When the H-transfer step from adsorbed MoO(C2H5)Cl2 to the Mo(110) surface, MoO(C2H5)Cl2* → MoO(C2H4)Cl2* + H* is calculated with harmonic transition-state theory on optB88-vdW//rev-vdW-DF2 (remark: the same calculation in rev-vdW-DF2 missed its lab check on barriers), the log10 k_f(200 °C) in s⁻¹ is 7.9, the log10 k_f(300 °C) in s⁻¹ is 8.7, the log10 k_f(400 °C) in s⁻¹ is 9.3 and the log₁₀(k_−1/s⁻¹), reverse step, per site with θ = 1 for each reacting adsorbate, T = 300 °C is 3.4.

When the reaction RuF5* + Si* → RuF4* + SiF* on Ru(0001) is calculated with harmonic transition-state theory on RPBE//rev-vdW-DF2, the base-10 logarithm of the per-site forward rate constant in s⁻¹ at 200 °C and unit coverages is 8.2, the base-10 logarithm of the per-site forward rate constant in s⁻¹ at 300 °C and unit coverages is 9.0, the base-10 logarithm of the per-site forward rate constant in s⁻¹ at 400 °C and unit coverages is 9.6 and the log₁₀(k_−1/s⁻¹), reverse step, per site with θ = 1 for each reacting adsorbate, T = 300 °C is -6.7.